{"compound": "α-quartz SiO2", "system": "B substituting for Si next to As substituting for Si, spin-1/2 center with charge +1 and roughly C1 symmetry", "method": "r²SCAN on HSE06 geometries", "remark": "HSE06, which gave the structure, may spread the hole too far", "net spin on all the As atoms [electrons]": 0.00, "net spin on all the B atoms [electrons]": -0.02, "net spin on all the O atoms [electrons]": 1.03, "net spin on all the Si atoms [electrons]": -0.01}
{"compound": "GaAs", "system": "interstitial H atom, q = 0, S = 1/2, approximately C_3v symmetry", "method": "PBEsol on HSE06 geometries", "remark": "this charge is never the stable one", "net spin on all the As atoms [electrons]": 0.52, "net spin on all the Ga atoms [electrons]": 0.36, "net spin on all the H atoms [electrons]": 0.11}